Simulation summary

Compound & Space group & Case & Functional & Result \\
\hline
tetragonal MnGa$_{2}$Se$_{4}$ (manganese gallium selenide) & I$\bar{4}$ & temp. 300 K & DFT (r2SCAN) & lattice thermal conductivity 6.5 W/(m K); isotopically pure lattice thermal conductivity 6.6 W/(m K); lattice thermal conductivity in 100 nm grains 3.4 W/(m K); lattice thermal diffusivity 4.2 mm²/s; isochoric heat capacity 1.55 MJ/(m³ K); heat capacity weighted anharmonic linewidth percent of frequency 0.85 \\
dehydrated K-natrolite (K$_{2}$Al$_{2}$Si$_{3}$O$_{10}$) & - & - & DFT (r2SCAN) & mean phonon frequency (K) 91 cm-1; mean phonon frequency (Al) 485 cm-1; mean phonon frequency (Si) 601 cm-1; mean phonon frequency (O) 512 cm-1 \\
rhombohedral HgGa$_{4}$As$_{4}$S & R3m & - & HSE06 + spin-orbit coupling & undoped conductivity over relaxation time (600 K) 0.00013 ×10¹⁸ per Ω m s; undoped conductivity over relaxation time (900 K) 0.0065 ×10¹⁸ per Ω m s \\
hexagonal TlScS$_{2}$ & P6$_{3}$/mmc & - & DFT (r2SCAN) & energy above hull 0.0 meV/atom; cohesive energy 4.60 eV/atom; density 5.61 g/cm³; formation energy with spin-orbit coupling -1.556 eV/atom \\
rock-salt calcium selenide & Fm$\bar{3}$m & temp. 600 K & r²SCAN+rVV10 & frequency below which heat is carried (50%) 86 cm-1; frequency below which heat is carried (90%) 135 cm-1 \\
LiFePO4 & Cmcm & at 300 K & r²SCAN+U & frequency below which heat is carried in 100 nm grains (50%) 107 cm-1; frequency below which heat is carried in 100 nm grains (90%) 225 cm-1 \\
ferroelectric cesium dihydrogen arsenate & - & temp. 300 K & DFT (r2SCAN) & lattice thermal conductivity (a) 1.8 W/(m K); lattice thermal conductivity (b) 1.7 W/(m K); lattice thermal conductivity (c) 0.77 W/(m K) \\
orthorhombic Ga$_{2}$GeO$_{4}$F$_{2}$ & Pnma & - & hybrid DFT (HSE06) & electronic permittivity 3.02; refractive index 1.74; birefringence 0.025; reflectance below the gap 0.072; electronic polarisability 9.43 Å³ per formula unit \\